Simulation summary

Hf-doped Cu(111)/bcc Ta(110) coincidence interface, one solute atom per 0.78 nm², matched at 14:10 surface cells, rotated by 10.2°, Ta strained by 3.1% and -2.7%
functional: DFT-PBEsol
remark: the same calculation in r2SCAN missed its lab check; an idealized interface, with no sites tried inside the Ta; the conductor would break within itself first
free-surface minus interface segregation energy per solute atom (Rice-Wang, negative = embrittling), with the solute on the Cu fracture surface: 0.20 eV

dissociation of adsorbed AlH(CH₃)Cl into AlH(CH₃)* and Cl* on Al-terminated RuAl(100)
functional: RPBE//rev-vdW-DF2
energy barrier for the surface reaction from the adsorbed initial state: 0.56 eV
apparent activation barrier, referenced to the gas-phase reactant: -1.06 eV